DFT results

| Crystal | Case | Method | Remark | Result |
|---|---|---|---|---|
| bare AlN(10$\bar{1}$0) | neutral Sn atom on Al's site, slab model with a 1.23 nm² lateral cell | r2SCAN+rVV10 | this method missed its lab check; the reference's carrier lies at the surface, so it depends on that one's depth | segregation energy from the sixth atomic layer to the top atomic layer, negative if favourable -2.77 eV; segregation energy from the sixth atomic layer to the second atomic layer, negative if favourable -1.00 eV; segregation energy from the 6th to the 3rd atomic layer, negative if favorable -0.44 eV; ΔE(6→4), negative when favorable -0.40 eV |
| bare InSb(110) | neutral Bi atom on Sb's site, slab model with a 1.80 nm² lateral cell | RPBE//r2SCAN+rVV10 | r2SCAN+rVV10 missed its lab check | segregation energy from the sixth atomic layer to the top atomic layer, negative if favourable -0.27 eV; segregation energy from the sixth atomic layer to the second atomic layer, negative if favourable -0.03 eV; segregation energy from the 6th to the 3rd atomic layer, negative if favorable -0.04 eV; ΔE(6→4), negative when favorable -0.01 eV |
| Cl-covered Ge(110) | neutral Bi atom on Ge's site, 1.36 nm² cell | rev-vdW-DF2//r2SCAN+rVV10 | r2SCAN+rVV10 missed its lab check; includes the strain of a crowded layer | segregation energy from the sixth atomic layer to the top atomic layer, negative if favourable -0.80 eV; segregation energy from the sixth atomic layer to the second atomic layer, negative if favourable -0.60 eV; segregation energy from the 6th to the 3rd atomic layer, negative if favorable -0.19 eV; ΔE(6→4), negative when favorable -0.12 eV; E$_{seg}$, layer 6 → top layer, with loss of that site's Cl as ½ Cl$_{2}$ (negative for favourable segregation) -0.58 eV |
| bare AlAs(110) | neutral P atom on As's site, slab model with a 1.36 nm² lateral cell | r2SCAN+rVV10 | this method missed its lab check | segregation energy from the sixth atomic layer to the top atomic layer, negative if favourable 0.17 eV; segregation energy from the sixth atomic layer to the second atomic layer, negative if favourable 0.00 eV; segregation energy from the 6th to the 3rd atomic layer, negative if favorable 0.03 eV; ΔE(6→4), negative when favorable 0.00 eV |
| bare GaSb(110) | neutral Mg atom on Ga's site, slab model with a 1.58 nm² lateral cell | RPBE//r2SCAN+rVV10 | r2SCAN+rVV10 missed its lab check | segregation energy from the sixth atomic layer to the top atomic layer, negative if favourable -0.08 eV; segregation energy from the sixth atomic layer to the second atomic layer, negative if favourable -0.24 eV; segregation energy from the 6th to the 3rd atomic layer, negative if favorable 0.02 eV; ΔE(6→4), negative when favorable -0.01 eV |
| clean GaAs(110) | neutral Cd atom on Ga's site, 1.35 nm² cell | rev-vdW-DF2//r2SCAN+rVV10 | r2SCAN+rVV10 missed its lab check | segregation energy from the sixth atomic layer to the top atomic layer, negative if favourable -0.27 eV; segregation energy from the sixth atomic layer to the second atomic layer, negative if favourable -0.24 eV; segregation energy from the 6th to the 3rd atomic layer, negative if favorable -0.02 eV; ΔE(6→4), negative when favorable -0.01 eV |
| clean GaAs(110), strained by +3.0% in its plane | neutral Si atom on Ga's site, 1.44 nm² cell | HSE06-D3(BJ)//r2SCAN+rVV10 | r2SCAN+rVV10 missed its lab check; its electronic state is in doubt | segregation energy from the sixth atomic layer to the top atomic layer, negative if favourable -0.84 eV; segregation energy from the sixth atomic layer to the second atomic layer, negative if favourable -0.48 eV; ΔE(6→4), negative when favorable -0.18 eV |
| bare GaP(110) | neutral B atom on Ga's site, slab model with a 1.25 nm² lateral cell | ωB97M-V//r2SCAN+rVV10 | r2SCAN+rVV10 missed its lab check | segregation energy from the sixth atomic layer to the top atomic layer, negative if favourable -0.09 eV; segregation energy from the sixth atomic layer to the second atomic layer, negative if favourable -0.13 eV; segregation energy from the 6th to the 3rd atomic layer, negative if favorable -0.05 eV; ΔE(6→4), negative when favorable -0.03 eV |
| clean GaP(110) | neutral S atom on P's site, 1.25 nm² cell | HSE06-D3(BJ)//r2SCAN+rVV10 | r2SCAN+rVV10 missed its lab check; its electronic state is in doubt; may include the trapping of the dopant's carrier | segregation energy from the sixth atomic layer to the top atomic layer, negative if favourable -1.07 eV; segregation energy from the sixth atomic layer to the second atomic layer, negative if favourable -0.40 eV; segregation energy from the 6th to the 3rd atomic layer, negative if favorable -0.33 eV; ΔE(6→4), negative when favorable -0.26 eV |